r2SCAN-D4//ωB97X-D3(BJ) run on gas-phase dissociative ionization e⁻ + ScCl2(OtBu) → ScCl2 + OtBu⁺ (rearranged) + 2 e⁻ (remark: not checked against measurements) finished: thermodynamic threshold (T = 0 K) = 11.05 eV
HSE run on Si self-diffusion along the Σ3 (112)[1-10] symmetric tilt grain boundary in diamond-cubic Si, charge 0 (remark: not checked against measurements) finished: silicon vacancy formation energy = 3.41 eV, self-interstitial formation energy in Si = 2.53 eV
ωB97M-V//ωB97X-D3(BJ) run on product complex for the gas-phase abstraction reaction Pt(CH3)2(CO)2 + O → Pt(CH2)(CH3)(CO)2 + OH, triplet (remark: not checked against measurements) finished: H − H(separated reactants) at 298 K = -56.9 kJ mol⁻¹
HSE run on HfSiO4 (I41/amd), Al on Si's site next to Si on Hf's site, in its lowest form at each charge (remark: not checked against measurements) finished: ΔV_rel (q = -1, EF = EV) = -2.6 Å³, trace of the relaxation volume tensor for q = -1, EF at the CBM = -6.5 Å³, strain derivative of the defect formation energy, dE_f/dε, for biaxial tension in the (001) plane, q = -1, EF at the VBM = 283 meV/%, lowest slope of formation energy vs. tensile strain among defect orientations, uniaxial stress along [100], charge -1, Fermi level at the valence band maximum = 90 meV/%, strain coefficient of the formation energy (tension positive) for uniaxial loading along [100] with free lateral relaxation, most positive over orientations, charge -1, Fermi level at EV = 179 meV/%
rev-vdW-DF2 run on Nb cluster (n = 4) deposited on α-cristobalite SiO2(101) with 4.9 Q³ (single) silanols per nm², lowest form found, unreacted with the surface (remark: the same calculation in r2SCAN+rVV10 missed its lab check; may include a change of the surface itself; rests on an intact structure that is metastable against reacting with the surface; a lower structure may have been missed) finished: Eb/n relative to isolated adatoms (positive = attractive) = 3.18 eV, adatom detachment energy (one atom, final state an isolated adatom) = 4.19 eV, excess energy per atom relative to the bulk metal = 3.12 eV, energy cost of dividing into two surface-bound clusters with 2 and 2 atoms = 3.93 eV
LAK with a full core hole on r2SCAN geometries run on a-In–Ga–Zn–O with cation ratio In:Ga:Zn = 4:1:1, O atom (neighbours Ga at 1.88 Å (which has 5 O), Zn at 1.92 Å (4 O), In at 2.07 Å (5 O)), defect-free, quenched sample 5, rearranged to a lower form, 1 eV broadening, energy scale calibrated to ZnO's measured peak (remark: such values missed their lab check; a learned potential made the glass) finished: O K-edge onset energy (σ = 0.25 Mb) = 531.61 eV, E_centroid (O K-edge XAS, 528–548 eV) = 538.84 eV, O K-edge XANES peak energy (peak 1 of 4) = 534.5 eV, energy of the 2nd of 4 peaks in the O K-edge XANES = 540.0 eV, energy position of peak 3 of 4 in the O K-edge absorption spectrum = 543.1 eV, position of the 4th of 4 absorption peaks at the O K edge = 545.2 eV
DD-r2SCAN run on 3C-CSi (#216), C–C defect pair (C_Si–C_Si), in its lowest form at each charge (remark: not checked against measurements) finished: ΔV_rel (q = +1, EF = EV) = -15.5 Å³, trace of the relaxation volume tensor for q = +1, EF at the CBM = -15.8 Å³, minimum dE_f/dε over defect orientations for biaxial tensile strain in the (001) plane, q = +1, EF at the VBM = 261 meV/%, largest (most positive) strain derivative of the formation energy among defect orientations, (001) biaxial tension, charge state +1, Fermi level at the valence band maximum = 327 meV/%, lowest slope of formation energy vs. tensile strain among defect orientations, uniaxial stress along [110], charge +1, Fermi level at the valence band maximum = 72 meV/%, strain coefficient of the formation energy (tension positive) for uniaxial loading along [110] with free lateral relaxation, most positive over orientations, charge +1, Fermi level at EV = 225 meV/%
RPBE//r2SCAN+rVV10 run on clean InP(110) surface, etch step *InBr + Br2(g) → *InBr-Br + Br (on 1 P), where Br is shared with In (Br2 splitting its Br-Br bond; once the site has reacted with 1 Br2), 1.47 nm² cell (remark: not checked against measurements; a higher saddle may lie on the way; a lower path may exist; the saddle covers only a later part of the step; the saddle covers only part of the step) finished: reverse barrier = 0.15 eV
ωB97M-V/C-PCM//B3LYP-D4 run on F⁻ attack, with NH4⁺, on the Si-Si bond of Si(OH)F-Si in water, at an edge site of a ten-atom Si cluster capped with H that models a Si(100) surface, 3 further explicit waters, etchant at 1 mol/L, its parts already together, associative path (remark: this method missed its lab check) finished: effective activation Gibbs energy at 25 °C (maximum rise above the lowest preceding minimum, reactants included) = 25.9 kJ mol⁻¹, log10 k (Eyring, per bond, k in s⁻¹, 25 °C, 1 M preassociated etchant) = 8.3
rev-vdW-DF2 run on SiHCl3 on CH3O-covered, Si-terminated NbSi2(10-12) (CH3O coverage 3.9 nm⁻²), 1.53 nm² cell (remark: it may split as it lands) finished: total net Bader charge summed over the adsorbate atoms = -0.06 e, ΔΦ (after minus before adsorption) = 0.33 eV, highest-frequency harmonic mode of the adsorbate = 2216 cm-1
rev-vdW-DF2 run on uncovered (111) face of iridium, band of the rock of CH3 bonded to Ir (2 modes per cell) at the reacting site before the step Me* + H* → CH4 (earlier: CH4 dissociates at a bond to H), 1.0 nm² cell (remark: not checked against measurements) finished: IR intensity per cell with the field normal to the surface = 0.0 km/mol
r²SCAN run on a-In–Ga–Zn–O with cation ratio In:Ga:Zn = 1:3:6, Zn atom (with a share of the trapped electrons; neighbours O at 1.95, 2.01 and 2.04 Å; nearest metal In at 2.60 Å; 4.8 Å from the defect) at interstitial H (charge -1; as a hydroxyl; nearest metals Ga at 2.5 Å, Zn at 2.7 Å, Ga at 2.8 Å, Zn at 2.9 Å and In at 2.9 Å) (remark: such values missed their lab check; a learned potential made the glass; metals trap two of the electrons, and in HSE06 such forms are almost never as stable as charge +1; includes a lasting rearrangement of the glass) finished: ⁶⁷Zn NQCC (C_Q) = 19.1 MHz, electric-field-gradient (EFG) asymmetry η = 0.44
a mean-field microkinetic model on optB88-vdW//rev-vdW-DF2 (worse than guessing on published processes) run on thermal ALD of Ti5Si3 on Si/Ti-terminated Ti5Si3(0001) from TiF4, then SiH4, then H2, doses: 10 Pa for 2 s then 100 Pa for 10 s then 100 Pa for 10 s, with 5 s purges (remark: this model missed its lab check; some by-products' volatility is assumed; self-limited growth, off the film's composition; the amount may depend on the film's assumed reach; the outcome rests on a by-product's vapour pressure, which is very unsure) finished: net growth per cycle of silicon at a deposition temperature of 400 °C = 26 atoms/nm², net growth per cycle of titanium at a deposition temperature of 400 °C = 13 atoms/nm²
r2SCAN+rVV10 run on clean (-111)-oriented monoclinic HfO2 surface, surface O atom (bonded to 3 Hf, and to O of the adsorbate; 0.7 Å below the adsorbate-free surface's top heavy atom) beside adsorbed atomic O, coverage 0.76 per nm² finished: shortest O-Hf bond distance = 2.23 Å, max. O-Hf bond distance = 2.29 Å, O–O bond distance to the adsorbed species = 1.49 Å
r2SCAN+rVV10 run on a-InGaZnO4 with 6.9 surface OH sites per nm², band of the Si-O stretch of O bonded to Ga and Si (one mode per cell) at the reacting site before the step O-H* + O-Si(SiCl3)Cl2* → (O)2Si(SiCl3)Cl* + HCl (earlier: Si2Cl6 binds at O-H and loses Cl as HCl; SiCl3 = trichlorosilyl), 1.2 nm² cell (remark: such values missed their lab check in r2SCAN+rVV10; one small patch, and a learned potential made the glass) finished: band position (harmonic approximation) = 1053 cm-1, harmonic vibrational frequency upon H-to-D isotopic substitution = 1053 cm-1
PBE0-D3(BJ)/SMD//B3LYP-D4 run on H3PO4-assisted aqueous Si–N bond hydrolysis at SiF2-NH in the cyclic silicon nitride cluster model SiF2NH(SiH2NH)2, 3 further explicit waters, etchant at 1 mol/L, an alternative to the lowest path found, associative path (remark: this method missed its lab check; the vibrations don't confirm a saddle; ωB97M-V's Si-N barriers are far below those from measured etch rates) finished: effective activation Gibbs energy at 25 °C (maximum rise above the lowest preceding minimum, reactants included) = 72.8 kJ mol⁻¹